monocalcium aluminate (space group #11), aluminum self-interstitial by DD-RSH-CAM → (+2/+3) triple donor level above the valence band 4.45 eV, (+2/+3) triple donor level below the conduction band 4.32 eV, (+1/+2) double donor level above the valence band 5.25 eV, (+1/+2) double donor level below the conduction band 3.53 eV, (0/+1) donor level above the valence band 7.51 eV, (0/+1) donor level below the conduction band 1.26 eV